Computed values

HSE06 on r2SCAN geometries predicts that a Zn atom (neighbours O at 1.89, 1.94, 1.95 and 1.99 Å; nearest metal Zn at 2.90 Å; 2.52 Å from the defect) at interstitial H (charge +1; as a hydroxyl; nearest metals In at 2.4 Å, Zn at 2.5 Å, Zn at 2.6 Å, In at 2.6 Å and Ga at 2.7 Å) in amorphous InGaZnO4 (remark: such values missed their lab check; a learned potential made the glass; the sign means little, as η is near 1) has a C_Q (e²qQ/h) of ⁶⁷Zn of -17.5 MHz and a quadrupolar asymmetry of 0.89.